Simulation summary

amorphous In-Ga-Zn-O (In:Ga:Zn = 1:1:2), O atom (neighbours Ga at 1.80 Å (which has 4 O), Ga at 2.06 Å (6 O), In at 2.11 Å (5 O); 3.51 Å from the defect) at an O vacancy (charge 0; the missing O was bonded to 1 In, 1 Ga and 2 Zn; nearest metals Zn at 1.6 Å, Zn at 1.7 Å, In at 2.1 Å, Ga at 2.9 Å and Ga at 3.7 Å), 1 eV broadening, energy scale calibrated to ZnO's measured peak
functional: r²SCAN with half a core hole
remark: not checked against measurements; a learned potential made the glass; includes a lasting rearrangement of the glass
σ_peak (O K-edge absorption, 1st of 3 peaks): 1.10 Mb
cross section at the 2nd of 3 maxima in the O K-edge NEXAFS: 0.82 Mb
O K-edge XANES peak cross-section (peak 3 of 3): 0.57 Mb

indium gallium oxide (amorphous, 1 In per 2 Ga), Ga atom (bonded to 4 O; 3.55 Å from the defect) at an O vacancy holding one H (charge -1; as H on metal; the missing O was bonded to 1 In and 3 Ga; nearest metals In at 2.0 Å, Ga at 2.1 Å, Ga at 2.2 Å, Ga at 2.4 Å and Ga at 3.2 Å)
functional: LAK on r²SCAN geometries
remark: such values missed their lab check; a learned potential made the glass; metals trap two of the electrons, and in HSE06 such forms are almost never as stable as charge +1
C_Q(⁷¹Ga): 16.6 MHz

Ti(OiPr)4 adsorbed on bare AlN(10-10), coverage 0.59 per nm², intact
functional: r²SCAN+rVV10
d_min(Ti_ads-N_surf): 1.96 Å
d_min(O_ads-Al_surf): 1.79 Å
maximum change in Ti–O bond length upon adsorption: 0.302 Å
maximum change in C–O bond length upon adsorption: 0.048 Å
maximum change in C–H bond length upon adsorption: 0.015 Å

β-Si3N4(0001) surface with 6.0 NH2 groups and 6.0 NH groups per nm², etch step (*N)2(*NH)Sn(NH2) + HF(g) + H2O(g) → (*N)2(*NH)SnF + H2O(g) + NH3(g) (HF replacing NH2, with H2O as the proton's relay; Sn in place of the reacting Si atom), 1.50 nm² cell
functional: RPBE//r²SCAN+rVV10
remark: not checked against measurements
simultaneous adsorption energy of both reactant molecules (below zero when bound): -0.79 eV
E_rxn (non-interacting products minus non-interacting reactants): -0.83 eV
final-state energy relative to the separated reactants (products still adsorbed): -1.13 eV
energy required to desorb both gaseous products: 0.30 eV

polar orthorhombic (Pca21) ZrO2 with Ga on 3.12% of the cation sites and F on 1.56% of the anion sites, stress-free, one quasi-random Zr31GaO63F cell
functional: r²SCAN+rVV10
remark: not checked against measurements
mean electronic dielectric constant: 5.00

acetylacetone (enol) adsorbed on Si(111), with one CH3 on each top Si atom, coverage 0.87 per nm², intact
functional: ωB97M-V//r²SCAN+rVV10
remark: not checked against measurements
E_ad (negative values indicate attraction to the surface): -0.47 eV

α-aluminum oxide, Ge_i diffusion, path: the lowest for long-range travel, charge +4
functional: PBEsol
remark: not checked against measurements
E_mig: 3.42 eV

reaction Ti(N(CH3)2)* → Ti(CH3NCH2)* + H* on Si-terminated C54-TiSi2(111)
functional: r²SCAN+rVV10//rev-vdW-DF2
remark: the same calculation in rev-vdW-DF2 missed its lab check; the barrier may be too low, as DFT didn't follow the whole path
forward activation barrier from the adsorbed reactant: 1.11 eV

reaction of adsorbed Mo(NH)Cl2 to form adsorbed Mo(HCl)NCl at the molybdenum/nitrogen-terminated (001) face of beta-phase Mo2N
functional: harmonic transition-state theory on RPBE//rev-vdW-DF2
remark: only an estimate, as no saddle converged
200 °C forward rate constant, log10(k/s⁻¹): -6.0
300 °C forward rate constant, log10(k/s⁻¹): -2.6
400 °C forward rate constant, log10(k/s⁻¹): -0.2
log10 k_r (s⁻¹) for the reverse reaction at 300 °C: 8.7

reaction 2 Rh(acac)3(g) + 9 Al(CH3)3(g) → Rh2Al9(s) + 6 CH3CHCH2(g) + 6 C2H4(g) + 15/2 C2H2(g) + 12 CO(g) + 24 H2(g), acac: acetylacetonate
functional: ωB97M(2) with measured sublimation enthalpies and rev-vdW-DF2's formation energy of the solid
remark: the same calculation in ωB97M-V missed its lab check
ΔH_rxn(298 K): 33.04 eV

a-SiO2 (4.1 OH/nm²), reaction C6H15OSi* + H* → C6H16OSi at a full inhibitor layer of butyl(dimethylamino)dimethylsilane (bound by SiMe2(nBu)(NMe2) + H* → SiC6H15* + C2H7N; 2.1 per nm²), 1.45 nm² cell
functional: transition-state theory on HSE06-D3(BJ)//r²SCAN+rVV10
remark: r2SCAN+rVV10 missed its lab check on layers' densities and losses; a higher saddle may lie on the way; an unconfirmed saddle; one patch of a glass that a learned potential made; the saddle covers only part of the step; the slab has a lower form; with estimated vibrations
activation energy of the forward reaction from the local Arrhenius slope at 250 °C: 2.03 eV
log10 of the first-order rate constant of the forward reaction in s⁻¹ at 250 °C: -6.1
decadic logarithm of the reverse reaction rate constant, k in s⁻¹, at 250 °C: 10.9

CH2FO⁻(g) → HCOF⁻(g) + H(g), parent molecule: fluoromethoxy radical
functional: ωB97M-V//ωB97X-D3(BJ)
remark: not checked against measurements
reaction energy for dissociation at 0 K: 3.51 eV

bare Mo(110), ordered monolayer of the phosphonic acid C11H25O3P (R-PO(OH)2 → RPO3H* + ½ H2, R = undecyl)
functional: r²SCAN+rVV10 on rev-vdW-DF2 geometries
remark: this kind of calculation missed its lab check
optimal packing density among 3.58, 4.09 and 4.77 (lowest energy per molecule): 4.77 molecules/nm²

subsurface interstitial O under the Al/Sc-terminated Al3Sc(111) surface, the most weakly bound atom of an adsorbed layer of 4.6 O atoms/nm² (4 per cell), with the others left on the surface, most stable site up to 2.15 Å deep
functional: rev-vdW-DF2
signed vertical distance of O above the clean slab's top atoms: -0.52 Å
closest oxygen–aluminum contact distance: 1.84 Å
closest oxygen–scandium contact distance: 2.12 Å
r(O···O) to the closest other O in the layer: 2.55 Å
net charge on oxygen (Bader partitioning): -1.74 e

AbA/BcB/CaC-stacked 3-layer MoSe2, sites lettered from the bottom, anions in capitals, doped by two symmetric gates, carriers at 300 K, atoms held fixed, steps are vacuum above minus below, each extrapolated to the plane midway between the outermost atoms
functional: LDA
remark: the same calculation in r2SCAN+rVV10 missed its lab check
electrostatic potential step Δφ at a 2D electron density of 3×10¹³ cm⁻²: -67.7 mV

gas-phase reaction ZnH(vinyl) → Zn + C2H4
functional: transition-state theory on ωB97M(2)//PBE0-D3(BJ)
remark: not checked against measurements
log10[k∞(200 °C)/s⁻¹]: -23.0
log10[k∞(300 °C)/s⁻¹]: -16.5
log10[k∞(400 °C)/s⁻¹]: -12.0

amorphous In-Ga-Zn-O (In:Ga:Zn = 2:1:2), nearest metal to an H on metal at an O vacancy holding one H (charge -1; with two electrons trapped on metals)
functional: HSE06 ΔSCF on r²SCAN geometries
remark: not checked against measurements; a learned potential made the glass; without the cell's charged background, about 0.2 eV higher per unit of positive charge; most sites may ionize in a larger cell; some sites aren't minima in HSE06; some sites include a lasting rearrangement of the glass; most sites are probably less stable than at charge +1
In 3d ⟨ΔE_b⟩ over 5 In sites (zero at the mean In binding energy of the film without defects): -0.11 eV
lower end of the range of In 3d binding-energy shifts ΔE_b at 5 In sites (zero at the In mean of the film without defects): -0.28 eV
maximum ΔE_B(In 3d) over 5 In-occupied sites, referenced to the mean for In in the defect-free film: 0.20 eV

gas-phase reaction Hf(N(CH3)2)4 + cyclo[NHSiH2NHSiH2] → Hf(cyclo[NSiH2NHSiH2])(N(CH3)2)3 + HN(CH3)2, second reactant: a molecular model of a silazane ring of two Si; surface modeled: silicon nitride
functional: transition-state theory with Eckart tunneling on PBE0-D3(BJ)//ωB97X-D3(BJ)
remark: not checked against measurements; a structure keeps a stray imaginary mode; overstated, as the saddle lies below the reactants
log₁₀ of the rate coefficient in cm³ molecule⁻¹ s⁻¹ at 100 °C in the high-pressure limit: -14.3
log₁₀ of the rate coefficient in cm³ molecule⁻¹ s⁻¹ at 200 °C in the high-pressure limit: -14.5
log₁₀ of the rate coefficient in cm³ molecule⁻¹ s⁻¹ at 300 °C in the high-pressure limit: -14.7
log₁₀ of the rate coefficient in cm³ molecule⁻¹ s⁻¹ at 400 °C in the high-pressure limit: -14.7

2H-WS2 (space group P63/mmc), N on S's site next to a vacancy of S, 2H polytype, at the measured lattice, charge -1, atom: N with 3 W at 1.99 to 2.05 Å, part of the defect
functional: r²SCAN ΔSCF
remark: such values missed their lab check
N 1s core-level binding energy shift relative to substitutional N on the S site in charge state -1: 0.13 eV
initial-state term of ΔE_B(N 1s) (reference: N on the S site, defect charge -1): 0.17 eV
core-hole screening contribution to the N 1s binding-energy shift with respect to substitutional N_S with charge -1: -0.04 eV

a-HfO2 (6.7 OH/nm²) with 1.7 HCl/nm² adsorbed, reaction HCl(g) → HCl(surface, split or whole), 1.20 nm² cell
functional: RPA@PBEsol//r²SCAN+rVV10
remark: not checked against measurements; one patch of a glass that a learned potential made
mean reaction energy between zero coverage and this coverage: -1.36 eV

rutile TiO2, (101) film at -0.5% biaxial strain, space group P21/c
functional: G0W0@PBEsol on r²SCAN+rVV10 geometries
remark: not checked against measurements
computed E_gap: 3.55 eV

gas-phase reaction BiH2(NHtBu) → BiH2(NH2) + Me2C=CH2
functional: ωB97M-V//PBE0-D3(BJ) in PySCF
remark: not checked against measurements
heat of reaction at 298 K (ΔH, negative if exothermic): 64.3 kJ/mol

second transition state in the aqueous cleavage of the Zr-N bond of Zr(OH)3-NHZr(OH)3 (a cluster model of the oxidised surface of a nitride of Zr) by H2O2 (keeping its O-O bond), 3 further explicit waters, etchant at 1 mol/L, a path on which the metal first binds the new group; at this point: 2 H transfers
functional: ωB97M-V/SMD//B3LYP-D4
Wiberg bond index of the Zr–N bond to the leaving group: 0.38
IAO charge on the central Zr atom: 1.72 e
IAO charge on the leaving N: -0.97 e

hafnon (hafnium silicate), vacancy–vacancy defect pair (VO–VO), charge +1, spin 1/2, about C2v symmetry, nucleus: O with 1 Si at 1.65 Å and 2 Hf at 2.10 to 2.25 Å, 3.81 Å from the atom with the most spin, mean of 2 alike
functional: r²SCAN on HSE06 geometries
remark: the sign means little, as η is near 1
nuclear quadrupole coupling constant of ¹⁷O: 3.22 MHz